First-principles data

Zn on N's site in Ta4N3 in I4/mmm (vacancy-ordered rock-salt structure, the lowest of the inequivalent sites) was studied in optB86b-vdW on r²SCAN geometries (remark: not checked against measurements), where its solution energy (against bulk Zn and N2) equals 6.48 eV.
Within optB86b-vdW on r²SCAN geometries, Ir on V's site in V2AlC in P63/mmc (remark: not checked against measurements) is found to have a solution energy (against bulk Ir and bulk V) of 1.41 eV.
Within PBEsol on r²SCAN geometries, Na_{i} in Pd2Si in #189 (remark: not checked against measurements) is found to have a solution energy (against bulk Na) of 1.52 eV.
Within r²SCAN+rVV10 on r²SCAN geometries, Pd interstitial in a-Si3N4 (charge +2, Fermi level at mid-gap, mean over cells' lowest sites) (remark: not checked against measurements; a learned potential made the glass; the guest binds to a flaw of the glass in some cells; the glass settled further in some cells) is found to have a solution energy (against bulk Pd) of 3.35 eV and a solution energy (against a free Pd atom) of -1.09 eV.
Within PBE0-D3(BJ) on r²SCAN+rVV10 geometries, one Ne atom in glassy MgSiO3 (at one cell's lowest site, centred 2.51 Å from the nearest atom of the undisturbed glass, closest contact Ne to O 2.68 Å) (remark: not checked against measurements; a learned potential made the glass) is found to have a solution energy (from the free gas, negative if bound) of 0.08 eV.
Within r²SCAN+rVV10 on rescaled r²SCAN geometries, F trapped at a vacancy of Mo in MoSi2 in #139 (F next to 1 Si, including the vacancy's formation, F taken from HF with release of H2, removed Mo referred to the pure element) (remark: not checked against measurements; vacancy energies converge slowly with the cell's size in this crystal) is found to have a solution energy (without zero-point energy) of 4.86 eV and a solution energy (with zero-point energy from r2SCAN) of 4.81 eV.
Pt_{Ta} in TaN in #189 (the lowest of the inequivalent sites, rich limits set by the pure elements or spontaneous vacancies, ignoring other compounds) was studied in RPBE on r²SCAN geometries (remark: not checked against measurements; may not be converged with the cell's size), where its solution energy (Ta-rich, Pt from bulk Pt) equals 3.81 eV and its solution energy (N-rich, Pt from bulk Pt) equals 1.84 eV.
Within RPBE on r²SCAN geometries, K_{Ru} in AlRu in #221 (remark: not checked against measurements; may not be converged with the cell's size) is found to have a solution energy (against bulk K and bulk Ru) of 5.59 eV.